- CuCd2NpO6 in C2/m: DFT (r2SCAN) ΔEf -1.9 eV per atom
- Rb3GdAs2S8 in C2/c: r2SCAN+rVV10 ΔEf -1.1 eV per atom
- KLiAg2I4 in I222: r2SCAN+rVV10 ΔEf -0.9 eV per atom
- Ba3Y2O5Cl2 in I4/mmm: DFT (r2SCAN) ΔEf -3.3 eV per atom
- Mn2GaC in R-3m: DFT (r2SCAN) ΔEf -0.1 eV per atom
- Ti3Ni4P4 in Immm: DFT (r2SCAN) ΔEf -1.0 eV per atom
- CsBa2Fe2F11 in I4/mmm: r2SCAN+U ΔEf -3.3 eV per atom
- Ti7Bi3 in C2/m: DFT (r2SCAN) ΔEf -0.1 eV per atom